First-principles data

Task: estimate the r²SCAN+U result for FrGaCr2O8 in P-3, No. 147.
Answer: first-neighbor distance r(Cr–O) 1.60 Å, first-neighbor distance r(Ga–O) 1.96 Å and first-neighbor distance r(Fr–O) 3.18 Å

Task: estimate the r²SCAN+U result for Ag2Ni2TeO6 in C2/m, No. 12.
Answer: first-neighbor distance r(Te–O) 1.95 Å, first-neighbor distance r(Ni–O) 2.07 Å and first-neighbor distance r(Ag–O) 2.41 Å

Task: estimate the r²SCAN+rVV10 result for CsTlSb in P-1.
Answer: closest Sb–Sb contact distance 2.87 Å, first-neighbor distance r(Tl–Sb) 3.13 Å and first-neighbor distance r(Cs–Tl) 3.75 Å

Task: estimate the DFT-r2SCAN result for La2Ir3ZnGe4 in P-4m2, No. 115.
Answer: first-neighbor distance r(Ir–Ge) 2.46 Å, first-neighbor distance r(Zn–Ge) 2.57 Å and first-neighbor distance r(La–Ge) 3.29 Å

Task: estimate the DFT-r2SCAN result for Mg2In7 in P-31m, No. 162.
Answer: first-neighbor distance r(Mg–In) 3.12 Å and closest In–In contact distance 3.13 Å

Task: estimate the DFT-r2SCAN result for V2Rh3Ir3 in P-6m2, No. 187.
Answer: first-neighbor distance r(V–Rh) 2.65 Å and first-neighbor distance r(V–Ir) 2.66 Å

Q: What does DFT-r2SCAN give for Ca2OsO6 in P42/mnm, No. 136?
A: The first-neighbor distance r(Os–O) is 1.84 Å and the first-neighbor distance r(Ca–O) is 2.28 Å.

Task: estimate the r²SCAN+rVV10 result for Ag5Cl8 in C2/m, No. 12.
Answer: first-neighbor distance r(Ag–Cl) 2.49 Å

Q: What does DFT-r2SCAN give for Hf2N in I41/amd, No. 141?
A: The first-neighbor distance r(Hf–N) is 2.22 Å.

Task: estimate the DFT-r2SCAN result for Pr2NpO6 in Pnnm, No. 58.
Answer: first-neighbor distance r(Np–O) 1.99 Å and first-neighbor distance r(Pr–O) 2.34 Å

Q: What does DFT-r2SCAN give for La6Al2Ge in P-62m, No. 189?
A: The first-neighbor distance r(La–Ge) is 3.17 Å and the first-neighbor distance r(La–Al) is 3.20 Å.

Q: What does DFT-r2SCAN give for Mg3TiRh4 in R-3m, No. 166?
A: The first-neighbor distance r(Ti–Rh) is 2.57 Å and the first-neighbor distance r(Mg–Rh) is 2.63 Å.

Task: estimate the r²SCAN+rVV10 result for Tl2MnCrS4 in Fddd, No. 70.
Answer: first-neighbor distance r(Cr–S) 2.17 Å, first-neighbor distance r(Mn–S) 2.37 Å and first-neighbor distance r(Tl–S) 3.20 Å

Q: What does DFT-r2SCAN give for Mn4Fe2Ga3 in P-3m1, No. 164?
A: The first-neighbor distance r(Fe–Ga) is 2.48 Å and the first-neighbor distance r(Mn–Ga) is 2.55 Å.

Q: What does DFT-r2SCAN give for ScHf5Si4 in P4/m?
A: The closest Si–Si contact distance is 2.46 Å, the first-neighbor distance r(Hf–Si) is 2.74 Å and the first-neighbor distance r(Sc–Si) is 2.77 Å.

Q: What does r²SCAN+U+rVV10 give for MgCrSnCl6 in Cc, No. 9?
A: The first-neighbor distance r(Cr–Cl) is 2.40 Å, the first-neighbor distance r(Mg–Cl) is 2.47 Å and the first-neighbor distance r(Sn–Cl) is 2.68 Å.

Q: What does r²SCAN+rVV10 give for Cs4Sc3NpSe8 in R-3m, No. 166?
A: The first-neighbor distance r(Sc–Se) is 2.76 Å, the first-neighbor distance r(Np–Se) is 2.90 Å and the first-neighbor distance r(Cs–Se) is 3.46 Å.

Task: estimate the DFT-r2SCAN result for Zr10Sn3Bi3 in P-62m, No. 189.
Answer: closest Zr–Zr contact distance 2.85 Å, first-neighbor distance r(Zr–Sn) 2.91 Å and first-neighbor distance r(Zr–Bi) 2.96 Å

Q: What does DFT-r2SCAN give for CaZn2Sn2 in P4/nmm?
A: The first-neighbor distance r(Zn–Sn) is 2.56 Å and the first-neighbor distance r(Ca–Sn) is 3.43 Å.

Task: estimate the DFT-r2SCAN result for La3Cu2Ag2 in C2/m, No. 12.
Answer: closest Cu–Cu contact distance 2.47 Å, first-neighbor distance r(Cu–Ag) 2.77 Å and first-neighbor distance r(La–Cu) 3.02 Å

Q: What does r²SCAN+U give for CrNbF6 in P-1, No. 2?
A: The first-neighbor distance r(Nb–F) is 1.91 Å and the first-neighbor distance r(Cr–F) is 1.99 Å.

Q: What does DFT-r2SCAN give for Na4P2O7 in P212121?
A: The first-neighbor distance r(P–O) is 1.52 Å and the first-neighbor distance r(Na–O) is 2.27 Å.

Q: What does r²SCAN+rVV10 give for CrUS4 in P2/m, No. 10?
A: The first-neighbor distance r(Cr–S) is 2.41 Å and the first-neighbor distance r(U–S) is 2.57 Å.

Q: What does r²SCAN+rVV10 give for Y8Te4SeS3 in R-3m?
A: The first-neighbor distance r(Y–S) is 2.73 Å, the first-neighbor distance r(Y–Se) is 2.82 Å and the first-neighbor distance r(Y–Te) is 3.07 Å.